First-principles data

| Formula | Space group | Case | Theory | Remark | Result |
|---|---|---|---|---|---|
| protonolysis reaction Si(CH3)3(OCH3)(g) + CH3OH(g) → Si(CH3)2(OCH3)2(g) + CH4(g) | - | - | PBE0-D3(BJ)//ωB97X-D3(BJ) | - | ΔH_rxn at 298 K -112.4 kJ/mol |
| first transition state for Ga-N bond cleavage by F⁻ in the GaN cluster model Ga(OH)F(H2O)-NHGa(OH)2(H2O) in water | - | 3 further explicit waters, etchant at 1 mol/L, a path on which the metal first binds the new group; at this point: Ga-F forms | B3LYP-D4/C-PCM | - | d(Ga–N) for the bond to the leaving group 1.972 Å; magnitude of the imaginary frequency ν‡ 88 1/cm; Ga···F distance for the bond being formed 2.617 Å; angle between the incoming and leaving groups at the reaction center 78 deg |
| short-circuited HfN(111)/ZrO2(001)/HfN(111) capacitor with a polar Pca2_1 film and N-terminated electrodes | - | 8 cation layers, rock-salt HfN strained to match the film, abrupt interfaces, single domain, polarization referenced to cubic fluorite | RPBE on r²SCAN+rVV10 geometries | the same calculation in r2SCAN+rVV10 missed its lab check; an electrode reconstructed; includes any change in the interface's bonding | electron barrier change ΔΦn upon polarization switching (away from the electrode minus toward it) -0.15 eV |
| m-ZrO2 | - | C–Hf defect pair (CO–HfZr), charge +3, spin 1/2, on the O site with 3 Zr at a mean 2.09 Å, about C1 symmetry, nucleus: O with 1 C at 1.38 Å and 2 Zr at 2.21 to 2.22 Å, 1.38 Å from the atom with the most spin | r²SCAN on HSE06 geometries | - | ¹⁷O CQ -7.24 MHz; N↑ − N↓ in the atom's Voronoi cell 0.103 electrons |
| gaseous Zn(acac) | - | name: (acetylacetonato)zinc | G0W0@ωB97X-D3(BJ)//ωB97X-D3(BJ) | not checked against measurements | electron binding energy of occupied level 25, numbered downward from the highest with degenerate levels taken together 31.5 eV |
| gas-phase dissociation TiH(vinyl)3 → TiH(vinyl)2 + C2H3 | - | - | r²SCAN-D4//ωB97X-D3(BJ) | not checked against measurements | dissociation energy at 0 K 2.77 eV |
| amorphous Ga-Zn-O with Ga:Zn = 1:1 | - | O atom (bonded to 1 Ga and 2 Zn at 1.79 to 1.99 Å), quenched structure 4, no defects | HSE06 on r²SCAN geometries | such values missed their lab check; a learned potential made the glass; the sign means little, as η is near 1 | ¹⁷O NMR quadrupolar coupling parameter C_Q 5.26 MHz |
| monoclinic HfO2 | - | Ba–Ti defect pair (BaHf–TiHf), minimum-energy configuration at every charge state | DFT-r2SCAN | not checked against measurements | charge-state -2 relaxation volume, Fermi level pinned to the valence band edge 19.3 Å^3; relaxation volume ΔV_rel of the -2 charge state, Fermi energy at the conduction band edge 17.6 Å^3; strain derivative of the defect formation energy, dE_f/dε, for biaxial tension in the (001) plane, q = -2, EF at the VBM -275 meV/%; strain sensitivity of the charged-state formation energy at the VBM, q = -2, uniaxial tensile stress along [100], signed per unit tensile strain -180 meV/% |
| reaction TiCl4* → TiCl3* + Cl* on Al-terminated γ-TiAl(110) precovered with 17.5 Al per nm² | - | simulation cell of 1.37 nm² in the surface plane | optB88-vdW//rev-vdW-DF2 | the same calculation in rev-vdW-DF2 missed its lab check on clean surfaces' barriers; DFT didn't follow the whole path | activation energy from the adsorbed reactant 0.23 eV; apparent activation energy relative to the gas-phase reactant -0.76 eV; transition-state destabilization relative to the clean surface, both energies referenced to the gas (positive = less stable) 1.16 eV |
| Al(acac)(CH3)2* → Al(CH3)2* + acac* on the Al/Ru-terminated RuAl(110) surface | - | acac: acetylacetonate | rev-vdW-DF2 | this method missed its lab check | activation energy from the adsorbed reactant 1.34 eV; apparent activation energy relative to the gas-phase reactant -1.07 eV |
| hafnium zirconium oxide (HfZrO4) | Pc | N–Ta defect pair (NO–TaHf), polar orthorhombic phase, Hf and Zr in alternate (001) planes, charge -2, on the O site with 2 Hf at 2.13 to 2.25 Å and 2 Zr at 2.13 to 2.26 Å, atom: Ta with 1 N at 1.98 Å and 5 O at 2.06 to 2.23 Å, part of the defect | PBEsol ΔSCF on r²SCAN geometries | such values missed their lab check, which had only other elements; the frozen core may make Ta's shifts 10 to 20% too large | Ta 4f binding energy minus that of tantalum substituting for hafnium in charge state +1 -2.60 eV |
| amorphous Ga-Zn oxide (Ga:Zn = 1:5) | - | Zn atom (bonded to 3 O; 3.52 Å from the defect) at an O vacancy holding two H (charge +2; as one H on metal and a hydroxyl; the missing O was bonded to 4 Zn; nearest metals Zn at 1.9 Å, Zn at 1.9 Å, Zn at 2.3 Å, Zn at 2.9 Å and Zn at 3.1 Å) | DFT-r2SCAN | such values missed their lab check; a learned potential made the glass | ⁶⁷Zn C_Q 52.2 MHz; electric field gradient asymmetry parameter 0.27 |
| F-terminated Si(111) (one F per top-layer Si atom) | - | surface F atom (bonded to B of the adsorbate; 2.7 Å above the adsorbate-free surface's top heavy atom) beside reacted BCl3 (split into BCl2F (with F from the slab, with no bond to the surface) and Cl (on Si)), coverage 0.87 × 10¹⁴ cm⁻² | PBEsol ΔSCF on r²SCAN+rVV10 geometries | its lab check passed, but had no case like this; an idealized termination; other products may be lower | F 1s binding energy (referenced to the vacuum level of the adsorbate-free surface, calibrated to one measured line) 693.02 eV |
| reaction Hf(N(CH3)2)* → Hf(CH3NCH2)* + H* on Si-terminated HfSi(210) (axes b < c < a) | - | - | harmonic transition-state theory on optB88-vdW//rev-vdW-DF2 | the same calculation in rev-vdW-DF2 missed its lab check on barriers; the barrier may be too low, as DFT didn't follow the whole path | log10 of the forward rate constant in s⁻¹ at 200 °C 6.2; log10 of the forward rate constant in s⁻¹ at 300 °C 7.6; log10 of the forward rate constant in s⁻¹ at 400 °C 8.5; log10 of the reverse reaction rate per site in s⁻¹ at unit coverages and 300 °C 7.9 |
| gaseous La(allyl)3 | - | name: tris(allyl)lanthanum | binary-encounter-Bethe (BEB) theory on G0W0 levels//ωB97X-D3(BJ) | not checked against measurements | electron-impact ionisation rate coefficient for Maxwellian electrons at kT = 2 eV 2.4e-15 m³/s; electron-impact ionisation rate coefficient for Maxwellian electrons at kT = 3 eV 1.3e-14 m³/s; electron-impact ionisation rate coefficient for Maxwellian electrons at kT = 5 eV 6.1e-14 m³/s; electron-impact ionisation rate coefficient for Maxwellian electrons at kT = 10 eV 2.6e-13 m³/s |
| amorphous In-Zn-O with In:Zn = 1:5 | - | O atom (bonded to 2 In and 2 Zn; 3.73 Å from the defect) at interstitial H (charge -1; as a hydroxyl; nearest metals Zn at 2.4 Å, Zn at 2.4 Å, Zn at 2.5 Å, Zn at 2.6 Å and Zn at 2.6 Å) | HSE06 on r²SCAN geometries | such values missed their lab check; a learned potential made the glass; it may ionize in a larger cell; metals trap two of the electrons, and in HSE06 such forms are almost never as stable as charge +1; includes a lasting rearrangement of the glass | ¹⁷O NMR quadrupolar coupling parameter C_Q 2.97 MHz |
| an O vacancy with added H near the interface of SiO2 on Si0.75Ge0.25(001) strained to Si | - | 1.8 Å into the amorphous SiO2 from interface 1 | TASK | one site in one model; shallow levels aren't counted; its depth differs with its charge | equilibrium trap charge state with the Fermi level at Ev of Si0.75Ge0.25 1 e; stable charge state at the CBM of Si0.75Ge0.25 -1 e |
| the gas-phase insertion RuOF4 + SiF2 → RuO(SiF3)F3 | - | - | PW6B95-D3(BJ)//ωB97X-D3(BJ) (ωB97X-V for some structures) | the same calculation in ωB97M-V missed its lab check on activation energies | activation enthalpy at 298 K relative to the separated reactants on the singlet surface -6.6 kJ/mol |
| amorphous In-Ga-Zn oxide (In:Ga:Zn = 1:1:4) | - | O atom (bonded to 2 In and 2 Zn; 3.10 Å from the defect) at an O vacancy (charge 0; the missing O was bonded to 1 Ga and 2 Zn; nearest metals Ga at 1.5 Å, Zn at 1.7 Å, Zn at 2.2 Å, Zn at 3.1 Å and Zn at 3.2 Å) | LAK on r²SCAN geometries | such values missed their lab check; a learned potential made the glass | ¹⁷O NMR quadrupolar coupling parameter C_Q 1.72 MHz |
| amorphous indium gallium zinc oxide with an atomic ratio of In:Ga:Zn = 1:1:2 | - | Ga atom (neighbours O at 1.86, 1.86, 1.86 and 1.97 Å; nearest metal Ga at 2.83 Å; 3.33 Å from the defect) at an O vacancy (charge +2; the missing O was bonded to 1 Ga and 3 Zn; nearest metals Zn at 1.7 Å, Zn at 2.4 Å, Ga at 2.4 Å, Zn at 3.0 Å and Ga at 3.3 Å) | DFT-r2SCAN | such values missed their lab check; a learned potential made the glass; includes a lasting rearrangement of the glass | ⁷¹Ga quadrupolar coupling constant C_Q 37.6 MHz; electric field gradient asymmetry parameter 0.39 |
| clean GaN(10-10) | - | surface Ga atom (bonded to 3 N, and to N of the adsorbate; level with the adsorbate-free surface's top heavy atom; Ga-N 1.86 to 1.96 Å, Ga-adsorbate N 2.01 Å) beside intact adsorbed Sn(NMe2)4, coverage 1.01 × 10¹⁴ cm⁻² | r²SCAN ΔSCF on r²SCAN+rVV10 geometries | its lab check passed, but had no case like this | Ga 2p3/2 CLS relative to the substrate component -0.01 eV; Ga 2p3/2 XPS shift due to initial-state effects, measured from the substrate's own peak -0.09 eV; Ga 2p3/2 XPS shift due to final-state effects, measured from the substrate's own peak 0.08 eV |
| clean Si(001)-(2×1) under −3.0% biaxial strain | - | reaction In (second layer) + Si (top layer) → In (top layer) + Si (second layer) (direct exchange between the top two layers; the two bonded atoms swap places directly, with no adatom or vacancy to help), 2.22 nm² slab cell | r²SCAN+rVV10 | not checked against measurements; the surface rearranged as it relaxed | activation barrier relative to an intermediate 0.68 eV; backward reaction barrier 1.52 eV |
| osmium silicide (OsSi) | Pm-3m | free-standing 1.78 nm thick (111) film, 21 atomic layers, Si-terminated on both sides, T = 300 K, transport along [1-21] | RPBE on rescaled r²SCAN geometries | not checked against measurements | ballistic conductance per unit width for a Fermi level shift of -0.2 eV 13.5 G₀/nm; ballistic conductance per unit width for a Fermi level shift of -0.1 eV 13.1 G₀/nm; ballistic conductance per unit width for a Fermi level shift of +0.1 eV 9.31 G₀/nm; ballistic conductance per unit width for a Fermi level shift of +0.2 eV 8.43 G₀/nm |
| Al-O bond breaking by acid hydrolysis (H3O⁺, aqueous) in the Al(OH)2(H2O)-OAl(OH)2(H2O) cluster model of Al2O3 | - | 3 additional explicit water molecules, 1 M etchant, hydrolysis | ωB97M-V/C-PCM//B3LYP-D4 | this method missed its lab check; includes the metal's uptake of water; the metal may hold too few waters; forms with a further bridge, which can be much lower, were left out | ΔGPC relative to isolated reactants (T = 25 °C) -42.6 kJ/mol |
| h-BN | P6_3/mmc | N–O defect pair (NB–ON), at the measured lattice, charge 0, spin 1/2, about Cs symmetry, nucleus: B with 3 N at 1.43 to 1.44 Å, 2.43 Å from the atom with the most spin, mean of 2 alike | DFT-HSE06 | in a test radical the isotropic part was over 25% off the all-electron value | isotropic ¹¹B hyperfine coupling constant 12.8 MHz; dipolar hyperfine coupling T of ¹¹B (A∥ = a_iso + 2T) 2.75 MHz |
| Mg/Mo co-doped tetragonal HfO2 (P42/nmc) with 3.12% Mg and 3.12% Mo on the cation sites | - | fully relaxed, single Hf30MgMoO64 SQS | DFT-PBEsol | not checked against measurements; the tetragonal cell is distorted, and is tetragonal only on average; the cell is held, and may deform if free | average high-frequency dielectric constant ε∞ 5.20 |
| beta-Si3N4 | P6_3/m | As dopant on a N site (AsN), As at the 6h N site, relaxed off-centre, charge -2, free-carrier scattering excluded, defect density 1×10²⁰ cm⁻³, T = 300 K, RTA solution of the BTE | r²SCAN + T-matrix and Boltzmann transport | this method missed its lab check on dopants that give free carriers; the defect's scattering is probably a little low; may not be converged in the phonon mesh; this method makes the pure crystal's conductivity far too high | cut-off frequency below which phonon modes account for 50% of the lattice heat conduction 2.5 THz; cutoff phonon mean free path for 50% accumulation of κ_lat 400 nm |
| N diffusion along the coincidence interface between Cu (111) and Ru (0001) | - | near-coincidence match 13:12, rotated through 16.1°, Ru layer strained in plane by -2.7% and -2.7% | DFT-PBEsol | the same calculation in r2SCAN missed its lab check; an idealized interface; metastable, as the host can rebuild around the defect | ΔE_seg (reference: most stable solute site in bulk Cu, negative = segregation favored) -1.76 eV |
| α-quartz SiO2 | P3_221 | Zr–Cu defect pair (Zr_Si–Cu_i), charge state +2, total spin 1/2, approximate point group C1 | DFT-HSE06 | - | sum of Cu atomic spin populations 0.78 electrons; sum of O atomic spin populations 0.22 electrons; sum of Si atomic spin populations 0.00 electrons; sum of Zr atomic spin populations 0.00 electrons |
| hydroxyl-bearing (111) face of Y2O3 (bixbyite structure) with 3.1 OH per nm² in bridging sites | - | band of the rock of CH3 bonded to Si (mixed with the antisymmetric Si-C stretch of CH3 bonded to Si; the 2nd highest in wavenumber of 3 such; 2 modes per cell) at the reacting site after the step O-H* + SiMe3(NMe2) → O-SiMe3* + HNMe2, lateral cell size 1.9 nm² | r²SCAN+rVV10 | such values missed their lab check in r2SCAN+rVV10; the product may have lower forms | min. harmonic freq. in the band 730 1/cm; maximum harmonic wavenumber among the band's modes 756 1/cm; harmonic frequency ω seen with the IR field perpendicular to the surface plane 731 1/cm; harmonic wavenumber ν̃ probed by an in-plane electric field 743 1/cm |
| gaseous ReCl4 | - | name: rhenium tetrachloride | binary-encounter-Bethe (BEB) theory on G0W0 levels//ωB97X-D3(BJ) | not checked against measurements | maximum total ionisation cross section by electron impact 18.9 Å²; electron ionization (EI) cross-section peak energy 69 eV |
| cyclo[C(CH3)(Si)CHCHCHCH]* on ZrSi2(021), Si termination, indexed with c < a < b | - | - | rev-vdW-DF2 | - | net Bader charge of the adsorbate -0.16 e; ΔΦ upon adsorption (1 adsorbate per 0.92 nm²) -0.60 eV; highest unscaled harmonic adsorbate frequency ω_max 3133 1/cm |